| Crystal | Symmetry | System | Theory | Remark | Result |
|---|---|---|---|---|---|
| monoclinic HfO2 | P21/c | interstitial O, net spin 1 μB at charge -1 and 0 μB at charge -2 | r2SCAN meta-GGA | one charge is never the lowest (negative U) | ΔQ in the one-dimensional configuration coordinate diagram (-1/-2) 4.23 amu^½ Å; largest atomic displacement between the -1 and -2 charge states 0.37 Å |
| wurtzite GaN | P63mc | B on Ga's site next to a vacancy of Ga, net spin 2 μB at charge +1 and 3 μB at charge 0 | HSE06 hybrid DFT | the same atoms are lower as another defect; may be a broken-symmetry spin state; the spin is unsure | ΔQ in the one-dimensional configuration coordinate diagram (+1/0) 1.75 amu^½ Å; largest atomic displacement between the +1 and 0 charge states 0.18 Å |
| 4H-SiC | P63mc, no. 186 | Sc substitutional on Si (Sc_Si), Si_k site, net magnetic moment 1 μB when the charge is 0 and 0 μB when it is -1 | HISS | - | ΔQ in the one-dimensional configuration coordinate diagram (0/-1) 1.10 amu^½ Å; largest atomic displacement between the 0 and -1 charge states 0.14 Å |
| alpha-quartz SiO2 | P3221, no. 154 | interstitial K atom (K_i), M_tot = 1 μ_B at q = 0, M_tot = 0 μ_B at q = -1, metastable state at q = -1 | HISS | one charge is never the lowest (negative U) | ΔQ in the one-dimensional configuration coordinate diagram (0/-1) 7.51 amu^½ Å; largest atomic displacement between the 0 and -1 charge states 1.05 Å |